Calculated properties

triclinic CrH2IO6 (space group P1, #1) by r2SCAN => incompressibility 90 GPa
InP3 (space group R-3m) by r²SCAN+rVV10 => incompressibility 63 GPa
RbIr2Ge2 (space group I4/mmm) by r2SCAN => incompressibility 41 GPa
orthorhombic TiMnBN (space group Cmcm, #63) by r2SCAN => incompressibility 257 GPa